| formula | space group | method | B_0 [GPa] |
|---|---|---|---|
| BaSrFe4P2As2 | Amm2 | PET-OMat-S (machine-learned potential) | 75 |
| In3GaP3Sb | R3m | GGA-PBEsol | 62 |
| Zr3PdPtNiAl3 | P-6 | MACE-MPA-0 (machine-learned potential) | 133 |
| Sc2TiGaO | P4/mmm | HSE06 | 113 |
| Al3PAsSb | C2221 | PET-OMat-S+D3(BJ) (machine-learned potential) | 70 |
| YCuGa5 | P4/mmm | HSE06 | 75 |
| InGa3TlSb5 | R3m | PET-OMat-S (machine-learned potential) | 39 |
| BaSrHgSb2 | Cmc21 | PET-OMat-S (machine-learned potential) | 26 |
| LaCu5 | F-43m | PET-OMat-S (machine-learned potential) | 94 |
| In2Ga2As3Sb | P3m1 | GGA-PBEsol | 55 |
| Y3ScGe4 | Cm | SevenNet-0 (machine-learned potential) | 76 |
| Mg6Zn2N | P4/mmm | GGA-PBEsol | 58 |